According to r2SCAN, W-site Au in amorphous W39Si23N38 (mean across local environments, one per site) (remark: a learned potential made the glass) has a Bader effective charge of Au, positive for electron loss of -0.53 e, a V_Bader(Au) of 19.6 Å3, an atomic magnetic moment of Au of 0 μB and a shortest Au–X distance (X = any atom) of 2.25 Å.
At the r2SCAN level, Au on Ru's site in amorphous Ru50Zr50 (mean over sites) (remark: a learned potential made the glass) shows a Bader effective charge of Au, positive for electron loss of -1.51 e, a V_Bader(Au) of 23.8 Å3, an atomic magnetic moment of Au of 0 μB and a shortest Au–X distance (X = any atom) of 2.76 Å.
According to r2SCAN, Ru-site Au in amorphous Ru46W28N26 (mean across local environments, one per site) (remark: a learned potential made the glass) has a Bader effective charge of Au, positive for electron loss of -0.53 e, a V_Bader(Au) of 17.9 Å3, an atomic magnetic moment of Au of 0 μB and a shortest Au–X distance (X = any atom) of 2.47 Å.
According to r2SCAN, an extra Au atom in amorphous HfO2 (charge +1, mean over cells' lowest sites) (remark: a learned potential made the glass) has a Bader effective charge of Au, positive for electron loss of 0.41 e and a total magnetisation of 0.0 μB.
According to r2SCAN, Au migration by the vacancy mechanism in RuAl (Pm-3m) (starting from Au on Al's site and a vacancy of Al, whose lowest pair has Au moved to Ru's site) (remark: a structure wasn't relaxed in its final electronic state) has a Bader charge of Au in the lowest-energy configuration of -1.47 e, an Au magnetic moment in the lowest-energy configuration of 0.02 μB, a ground-state relaxation volume of 0.2 Å3, a closest Au-Al contact in the lowest-energy structure of 2.63 Å and a closest Au-Ru contact in the lowest-energy structure of 2.74 Å.